Relaxed structures from a DFT study of S on Ge's site at the 30° Shockley partial in Ge (Fd-3m)

They can include metastable forms and reference structures, such as a clean host or a free molecule. Learned potentials proposed many of the starting structures, and made any amorphous part.

The defect in the perfect supercell (Ge575S), relaxed in r2SCAN:
576
Lattice="20.8635 -19.6703 0 20.8635 19.6703 0 0 0 16.0607" pbc="T T T"
Ge 20.864 -17.217 0.001
Ge 23.183 -16.393 0.001
Ge 16.228 -13.939 0
Ge 23.186 -13.934 0
Ge 18.546 -13.118 0
Ge 25.505 -13.112 0
Ge 11.592 -10.656 0.001
Ge 18.546 -10.659 0
Ge 13.91 -9.836 0.001
Ge 20.864 -9.837 -0.001
Ge 27.829 -9.834 0.002
Ge 13.909 -7.378 0.001
Ge 20.862 -7.378 -0.001
Ge 9.273 -6.556 0.002
Ge 16.227 -6.558 0
Ge 30.185 -6.54 0.026
Ge 37.104 -4.169 0.03
Ge 9.273 -4.098 0.002
Ge 16.227 -4.099 0.001
Ge 4.637 -3.277 0.003
Ge 11.591 -3.278 0.001
Ge 18.544 -3.278 -0.001
Ge 32.455 -3.331 0.027
Ge 4.639 -0.819 0.002
Ge 11.592 -0.819 0.002
Ge 18.545 -0.82 0.001
Ge 39.405 -0.834 0.003
Ge 6.956 0.003 0.001
Ge 13.909 0.001 0.002
Ge 20.862 0.001 0
Ge 34.775 -0.011 0.002
Ge 6.96 2.462 0.002
Ge 13.911 2.459 0.004
Ge 20.863 2.459 0.003
Ge 9.277 3.286 0.001
Ge 16.229 3.279 0.007
Ge 23.181 3.28 0.001
Ge 37.09 3.271 0
Ge 9.285 5.747 0.003
Ge 16.229 5.735 0.015
Ge 23.182 5.738 0.005
Ge 30.136 5.738 0
Ge 11.603 6.569 0.008
Ge 18.546 6.559 0.01
Ge 25.499 6.558 0.002
Ge 32.455 6.556 0
Ge 11.663 9.028 0.03
Ge 18.544 9.018 0.016
Ge 25.501 9.016 0.005
Ge 20.863 9.835 0.011
Ge 27.819 9.836 0.003
Ge 20.867 12.294 0.016
Ge 27.819 12.294 0.003
Ge 23.184 13.113 0.008
Ge 23.183 15.571 0.005
Ge 18.54 16.377 0.009
Ge 20.86 19.665 0.002
Ge 13.952 9.934 0.074
Ge 16.151 13.042 0.074
Ge 33.712 -6.626 1.942
Ge 19.706 -16.395 2.008
Ge 19.707 -13.936 2.007
Ge 26.664 -13.932 2.008
Ge 15.069 -13.117 2.007
Ge 22.026 -13.114 2.007
Ge 15.069 -10.658 2.007
Ge 22.027 -10.656 2.005
Ge 28.99 -10.653 2.009
Ge 10.432 -9.835 2.009
Ge 17.387 -9.838 2.007
Ge 24.346 -9.835 2.004
Ge 10.431 -7.377 2.01
Ge 17.385 -7.379 2.007
Ge 24.354 -7.377 1.995
Ge 31.367 -7.373 2.021
Ge 12.749 -6.557 2.009
Ge 19.703 -6.557 2.006
Ge 26.678 -6.556 1.988
Ge 33.634 -4.167 2.021
Ge 5.797 -4.097 2.01
Ge 12.75 -4.098 2.009
Ge 19.703 -4.098 2.007
Ge 26.659 -4.098 1.999
Ge 8.114 -3.278 2.01
Ge 15.067 -3.278 2.008
Ge 22.02 -3.278 2.004
Ge 28.974 -3.277 2.006
Ge 35.932 -3.29 2.004
Ge 1.16 -0.823 2.01
Ge 8.115 -0.819 2.009
Ge 15.068 -0.82 2.01
Ge 22.021 -0.819 2.007
Ge 28.976 -0.82 1.999
Ge 35.935 -0.833 2.009
Ge 3.477 0 2.009
Ge 10.432 0.002 2.009
Ge 17.386 -0.001 2.01
Ge 24.338 0.001 2.004
Ge 31.3 -0.019 1.988
Ge 38.25 -0.006 2.009
Ge 31.3 2.446 1.995
Ge 3.48 2.458 2.009
Ge 10.435 2.461 2.009
Ge 17.387 2.457 2.014
Ge 24.339 2.46 2.008
Ge 38.251 2.453 2.008
Ge 5.798 3.28 2.008
Ge 12.753 3.279 2.012
Ge 19.704 3.279 2.012
Ge 26.657 3.28 2.006
Ge 33.615 3.272 2.005
Ge 12.761 5.737 2.015
Ge 19.705 5.737 2.016
Ge 26.658 5.738 2.009
Ge 33.614 5.732 2.006
Ge 15.081 6.547 2.031
Ge 8.119 6.559 2.008
Ge 22.023 6.558 2.014
Ge 28.976 6.558 2.007
Ge 15.082 8.998 2.031
Ge 22.024 9.016 2.016
Ge 28.977 9.017 2.01
Ge 10.443 9.839 2.004
Ge 17.393 9.831 2.033
Ge 24.341 9.836 2.013
Ge 17.409 12.288 2.032
Ge 24.344 12.294 2.016
Ge 19.719 13.105 2.032
Ge 26.661 13.115 2.011
Ge 19.71 15.563 2.015
Ge 22.024 16.39 2.013
Ge 20.865 -17.214 4.016
Ge 23.183 -16.393 4.016
Ge 16.229 -13.936 4.015
Ge 23.184 -13.934 4.015
Ge 18.547 -13.116 4.015
Ge 25.502 -13.114 4.014
Ge 11.592 -10.657 4.015
Ge 18.547 -10.657 4.014
Ge 25.504 -10.655 4.012
Ge 13.91 -9.837 4.015
Ge 20.866 -9.836 4.012
Ge 27.822 -9.835 4.011
Ge 13.908 -7.378 4.015
Ge 20.868 -7.378 4.009
Ge 27.828 -7.377 4
Ge 9.273 -6.557 4.019
Ge 16.225 -6.558 4.014
Ge 23.188 -6.557 4.003
Ge 30.148 -6.559 3.996
Ge 9.273 -4.098 4.017
Ge 16.226 -4.099 4.015
Ge 23.18 -4.098 4.01
Ge 30.141 -4.102 4.007
Ge 37.093 -4.109 4.014
Ge 4.638 -3.278 4.019
Ge 11.591 -3.278 4.017
Ge 18.543 -3.278 4.015
Ge 25.497 -3.278 4.006
Ge 32.461 -3.288 3.996
Ge 4.638 -0.82 4.017
Ge 11.591 -0.819 4.017
Ge 18.543 -0.819 4.018
Ge 25.499 -0.819 4.009
Ge 32.458 -0.829 4
Ge 39.411 -0.825 4.016
Ge 0.001 -0.002 4.017
Ge 6.955 0.001 4.017
Ge 13.909 -0.001 4.018
Ge 20.861 0.001 4.015
Ge 27.817 0.002 4.007
Ge 34.774 -0.004 4.011
Ge 6.957 2.459 4.016
Ge 13.912 2.457 4.02
Ge 20.862 2.46 4.019
Ge 27.817 2.459 4.011
Ge 34.774 2.454 4.013
Ge 9.275 3.28 4.017
Ge 16.233 3.269 4.028
Ge 23.18 3.28 4.016
Ge 30.138 3.273 4.004
Ge 37.092 3.275 4.014
Ge 9.278 5.738 4.016
Ge 16.236 5.722 4.032
Ge 23.181 5.739 4.021
Ge 30.138 5.733 4.01
Ge 11.596 6.559 4.018
Ge 18.55 6.552 4.029
Ge 25.499 6.559 4.018
Ge 32.455 6.555 4.013
Ge 11.603 9.017 4.014
Ge 18.556 9.009 4.03
Ge 25.5 9.017 4.021
Ge 13.924 9.831 4.031
Ge 20.871 9.833 4.029
Ge 27.817 9.838 4.017
Ge 13.918 12.288 4.005
Ge 20.882 12.291 4.033
Ge 27.817 12.296 4.021
Ge 16.237 13.101 4.031
Ge 23.194 13.112 4.029
Ge 23.185 15.57 4.021
Ge 18.546 16.386 4.019
Ge 19.706 -16.394 6.023
Ge 19.706 -13.935 6.023
Ge 26.662 -13.933 6.022
Ge 15.07 -13.115 6.022
Ge 22.024 -13.115 6.022
Ge 15.07 -10.656 6.023
Ge 22.024 -10.656 6.021
Ge 28.981 -10.654 6.019
Ge 10.433 -9.836 6.024
Ge 17.388 -9.837 6.022
Ge 24.341 -9.836 6.018
Ge 10.433 -7.377 6.025
Ge 17.386 -7.378 6.019
Ge 24.34 -7.377 6.013
Ge 31.299 -7.376 6.008
Ge 12.751 -6.557 6.024
Ge 19.702 -6.557 6.015
Ge 26.657 -6.556 6.002
Ge 33.616 -6.558 5.99
Ge 5.797 -4.098 6.027
Ge 12.75 -4.098 6.024
Ge 19.702 -4.099 6.021
Ge 26.657 -4.098 6.012
Ge 33.614 -4.101 6.008
Ge 8.114 -3.278 6.026
Ge 15.068 -3.279 6.024
Ge 22.019 -3.278 6.017
Ge 28.974 -3.277 6.009
Ge 35.933 -3.282 6.017
Ge 1.16 -0.822 6.025
Ge 8.114 -0.819 6.025
Ge 15.069 -0.82 6.026
Ge 22.02 -0.819 6.02
Ge 28.976 -0.818 6.013
Ge 35.933 -0.824 6.02
Ge 3.478 -0.001 6.025
Ge 10.432 0.001 6.025
Ge 17.387 -0.002 6.03
Ge 24.337 0.002 6.016
Ge 31.294 0.001 6.003
Ge 38.25 -0.003 6.022
Ge 3.479 2.458 6.024
Ge 10.434 2.459 6.025
Ge 17.388 2.456 6.037
Ge 24.34 2.46 6.021
Ge 31.295 2.459 6.014
Ge 38.251 2.456 6.022
Ge 5.797 3.278 6.024
Ge 12.752 3.279 6.027
Ge 19.705 3.277 6.031
Ge 26.657 3.282 6.018
Ge 33.614 3.278 6.019
Ge 12.754 5.737 6.026
Ge 19.707 5.735 6.035
Ge 26.659 5.739 6.023
Ge 33.615 5.736 6.021
Ge 8.116 6.557 6.022
Ge 15.074 6.551 6.034
Ge 22.024 6.556 6.032
Ge 28.977 6.559 6.017
Ge 15.074 9.007 6.038
Ge 22.026 9.015 6.036
Ge 28.978 9.017 6.022
Ge 10.436 9.835 6.017
Ge 17.39 9.833 6.035
Ge 24.343 9.835 6.032
Ge 17.397 12.292 6.039
Ge 24.345 12.293 6.038
Ge 19.712 13.11 6.035
Ge 26.662 13.114 6.033
Ge 19.707 15.569 6.027
Ge 22.024 16.39 6.027
Ge 20.864 -17.214 8.031
Ge 23.183 -16.393 8.031
Ge 16.229 -13.935 8.03
Ge 23.183 -13.935 8.03
Ge 18.547 -13.115 8.03
Ge 25.501 -13.114 8.029
Ge 11.593 -10.655 8.031
Ge 18.547 -10.657 8.03
Ge 25.499 -10.656 8.026
Ge 13.911 -9.836 8.031
Ge 20.865 -9.837 8.028
Ge 27.816 -9.835 8.023
Ge 13.911 -7.377 8.031
Ge 20.855 -7.379 8.023
Ge 27.809 -7.376 8.011
Ge 9.276 -6.557 8.034
Ge 16.229 -6.558 8.03
Ge 23.169 -6.556 8.014
Ge 30.125 -6.555 8.004
Ge 9.274 -4.098 8.033
Ge 16.227 -4.099 8.031
Ge 23.175 -4.098 8.023
Ge 30.132 -4.095 8.016
Ge 37.092 -4.1 8.027
Ge 4.637 -3.279 8.034
Ge 11.592 -3.277 8.033
Ge 18.545 -3.281 8.031
Ge 25.491 -3.274 8.016
Ge 32.449 -3.268 8.004
Ge 4.637 -0.821 8.033
Ge 11.592 -0.819 8.033
Ge 18.546 -0.823 8.035
Ge 25.495 -0.816 8.022
Ge 32.451 -0.811 8.012
Ge 39.409 -0.822 8.03
Ge 0 -0.002 8.032
Ge 6.955 0 8.032
Ge 13.91 0.001 8.033
Ge 20.864 -0.001 8.031
Ge 27.811 0.006 8.016
Ge 34.772 0.001 8.024
Ge 6.956 2.459 8.031
Ge 13.911 2.46 8.035
Ge 20.865 2.457 8.036
Ge 27.816 2.464 8.024
Ge 34.773 2.459 8.027
Ge 9.274 3.279 8.032
Ge 16.227 3.285 8.043
Ge 23.182 3.278 8.032
Ge 30.131 3.29 8.015
Ge 37.092 3.277 8.029
Ge 9.275 5.738 8.03
Ge 16.225 5.747 8.05
Ge 23.184 5.736 8.037
Ge 30.135 5.745 8.025
Ge 11.593 6.557 8.033
Ge 18.546 6.558 8.043
Ge 25.501 6.557 8.034
Ge 32.456 6.556 8.03
Ge 11.594 9.015 8.027
Ge 18.544 9.017 8.044
Ge 25.503 9.015 8.037
Ge 13.911 9.835 8.04
Ge 20.863 9.835 8.043
Ge 27.821 9.834 8.034
Ge 13.914 12.29 7.978
Ge 27.823 12.293 8.037
Ge 16.228 13.112 8.04
Ge 23.176 13.112 8.045
Ge 23.182 15.571 8.036
Ge 18.547 16.39 8.034
Ge 20.854 12.293 8.051
Ge 33.595 -6.544 9.945
Ge 19.705 -16.394 10.039
Ge 19.706 -13.936 10.038
Ge 26.66 -13.934 10.038
Ge 15.07 -13.115 10.038
Ge 22.024 -13.116 10.038
Ge 15.07 -10.656 10.039
Ge 22.024 -10.657 10.037
Ge 28.974 -10.655 10.033
Ge 10.434 -9.835 10.04
Ge 17.388 -9.837 10.038
Ge 24.342 -9.836 10.035
Ge 31.291 -9.833 10.028
Ge 10.435 -7.377 10.041
Ge 17.387 -7.378 10.038
Ge 24.317 -7.378 10.021
Ge 31.281 -7.376 10.008
Ge 12.752 -6.557 10.04
Ge 19.705 -6.559 10.036
Ge 26.624 -6.551 10.001
Ge 5.797 -4.098 10.042
Ge 12.751 -4.098 10.04
Ge 19.703 -4.101 10.038
Ge 26.645 -4.093 10.022
Ge 33.607 -4.085 10.008
Ge 8.114 -3.278 10.041
Ge 15.069 -3.278 10.039
Ge 22.02 -3.279 10.034
Ge 28.96 -3.267 10.014
Ge 35.928 -3.275 10.028
Ge 1.158 -0.822 10.041
Ge 8.115 -0.819 10.04
Ge 15.069 -0.82 10.041
Ge 22.022 -0.821 10.038
Ge 28.968 -0.809 10.023
Ge 35.93 -0.817 10.033
Ge 3.477 -0.001 10.04
Ge 10.433 0.002 10.04
Ge 17.387 0.001 10.041
Ge 24.339 0.001 10.034
Ge 31.278 0.031 10.002
Ge 38.25 -0.002 10.038
Ge 3.478 2.457 10.039
Ge 10.434 2.462 10.04
Ge 17.387 2.46 10.047
Ge 24.341 2.459 10.039
Ge 31.289 2.481 10.022
Ge 38.251 2.457 10.038
Ge 5.796 3.278 10.039
Ge 12.752 3.281 10.042
Ge 19.705 3.279 10.043
Ge 26.658 3.28 10.036
Ge 33.614 3.277 10.036
Ge 12.752 5.74 10.043
Ge 19.705 5.738 10.048
Ge 26.66 5.738 10.04
Ge 33.616 5.736 10.038
Ge 8.115 6.557 10.037
Ge 22.024 6.557 10.044
Ge 28.979 6.557 10.038
Ge 22.023 9.015 10.049
Ge 28.98 9.015 10.041
Ge 24.341 9.835 10.044
Ge 24.341 12.294 10.048
Ge 26.66 13.113 10.043
Ge 19.703 15.57 10.043
Ge 22.022 16.389 10.043
Ge 15.063 6.576 10.061
Ge 15.06 9.047 10.07
Ge 17.386 9.836 10.058
Ge 17.354 12.292 10.07
Ge 19.686 13.112 10.062
Ge 13.903 12.298 11.927
Ge 20.864 -17.215 12.047
Ge 23.182 -16.394 12.047
Ge 16.229 -13.935 12.046
Ge 23.182 -13.936 12.046
Ge 18.547 -13.116 12.046
Ge 25.501 -13.116 12.046
Ge 11.593 -10.656 12.047
Ge 18.547 -10.657 12.046
Ge 25.501 -10.659 12.045
Ge 13.911 -9.836 12.046
Ge 20.864 -9.837 12.045
Ge 27.818 -9.832 12.04
Ge 13.911 -7.378 12.047
Ge 20.863 -7.379 12.045
Ge 27.758 -7.377 12.007
Ge 9.274 -6.557 12.048
Ge 16.228 -6.558 12.046
Ge 23.181 -6.557 12.041
Ge 30.056 -6.542 11.972
Ge 9.274 -4.098 12.048
Ge 16.227 -4.099 12.046
Ge 23.178 -4.099 12.042
Ge 30.114 -4.083 12.021
Ge 37.094 -4.091 12.035
Ge 4.636 -3.279 12.049
Ge 11.592 -3.277 12.047
Ge 18.545 -3.279 12.045
Ge 25.494 -3.277 12.037
Ge 32.414 -3.208 11.972
Ge 4.637 -0.82 12.048
Ge 11.592 -0.819 12.048
Ge 18.545 -0.82 12.048
Ge 25.498 -0.819 12.041
Ge 32.435 -0.764 12.007
Ge 39.407 -0.824 12.046
Ge -0.001 -0.002 12.049
Ge 6.955 0.001 12.048
Ge 13.91 0.001 12.048
Ge 20.863 0 12.046
Ge 27.814 0.004 12.037
Ge 34.77 -0.002 12.041
Ge 6.957 2.46 12.047
Ge 20.864 2.459 12.05
Ge 27.817 2.462 12.043
Ge 34.776 2.458 12.046
Ge 9.274 3.281 12.048
Ge 23.181 3.279 12.047
Ge 30.136 3.279 12.043
Ge 37.093 3.276 12.046
Ge 9.276 5.74 12.046
Ge 30.137 5.737 12.046
Ge 25.5 6.558 12.048
Ge 32.456 6.556 12.046
Ge 11.585 9.01 12.035
Ge 27.819 9.836 12.048
Ge 27.82 12.294 12.05
Ge 13.911 2.46 12.05
Ge 16.227 3.284 12.053
Ge 16.227 5.745 12.062
Ge 23.182 5.738 12.051
Ge 11.595 6.552 12.053
Ge 18.546 6.559 12.056
Ge 18.545 9.017 12.066
Ge 25.501 9.016 12.051
Ge 13.896 9.829 12.118
Ge 20.863 9.835 12.056
Ge 20.857 12.293 12.063
Ge 16.229 13.129 12.119
Ge 23.178 13.113 12.054
Ge 23.182 15.571 12.051
Ge 18.552 16.39 12.053
S 33.118 -6.206 13.209
Ge 31.184 -7.371 13.981
Ge 26.657 -6.556 14.043
Ge 26.652 -4.098 14.044
Ge 33.572 -3.994 13.981
Ge 28.968 -3.273 14.038
Ge 28.974 -0.815 14.045
Ge 24.339 0.001 14.049
Ge 31.293 0 14.043
Ge 19.699 -16.404 14.055
Ge 19.702 -13.942 14.054
Ge 26.672 -13.92 14.054
Ge 15.069 -13.116 14.054
Ge 22.021 -13.119 14.054
Ge 15.069 -10.657 14.054
Ge 22.022 -10.659 14.053
Ge 29.002 -10.621 14.053
Ge 10.433 -9.835 14.055
Ge 17.387 -9.837 14.053
Ge 24.341 -9.838 14.051
Ge 10.433 -7.377 14.055
Ge 17.386 -7.378 14.054
Ge 24.338 -7.379 14.052
Ge 12.751 -6.557 14.054
Ge 19.704 -6.558 14.052
Ge 5.797 -4.098 14.056
Ge 12.75 -4.098 14.055
Ge 19.703 -4.099 14.053
Ge 8.114 -3.278 14.055
Ge 15.068 -3.278 14.054
Ge 22.021 -3.278 14.05
Ge 35.958 -3.337 14.073
Ge 35.908 -0.855 14.054
Ge 1.161 -0.82 14.056
Ge 8.115 -0.819 14.055
Ge 15.069 -0.82 14.055
Ge 22.021 -0.82 14.052
Ge 3.48 0.003 14.055
Ge 10.433 0.002 14.055
Ge 17.386 0.001 14.055
Ge 38.237 -0.024 14.055
Ge 38.241 2.441 14.054
Ge 3.483 2.463 14.055
Ge 10.434 2.461 14.056
Ge 17.387 2.46 14.059
Ge 24.34 2.46 14.054
Ge 31.295 2.46 14.053
Ge 5.803 3.287 14.055
Ge 12.752 3.281 14.057
Ge 19.704 3.28 14.057
Ge 26.658 3.28 14.052
Ge 33.614 3.276 14.052
Ge 12.757 5.74 14.063
Ge 19.705 5.738 14.063
Ge 26.659 5.738 14.055
Ge 33.614 5.735 14.053
Ge 8.132 6.577 14.055
Ge 15.071 6.567 14.071
Ge 22.023 6.558 14.059
Ge 28.977 6.558 14.054
Ge 15.062 9.025 14.135
Ge 22.023 9.016 14.063
Ge 28.978 9.016 14.056
Ge 10.495 9.83 14.073
Ge 17.382 9.839 14.069
Ge 24.341 9.835 14.059
Ge 17.377 12.298 14.135
Ge 24.341 12.294 14.06
Ge 19.698 13.109 14.072
Ge 26.659 13.114 14.057
Ge 19.706 15.567 14.064
Ge 22.023 16.392 14.058
Ge 13.792 12.379 15.818
Ge 27.85 -7.378 16.035
Ge 32.466 -0.851 16.035
Ge 25.506 -10.653 16.057
Ge 23.18 -6.557 16.058
Ge 23.18 -4.099 16.057
Ge 30.122 -4.089 16.051
Ge 25.497 -3.277 16.055
Ge 25.497 -0.819 16.056
Ge 27.815 0.001 16.055
Ge 27.817 2.46 16.059
Ge 34.772 2.451 16.057
Ge 30.135 3.28 16.058
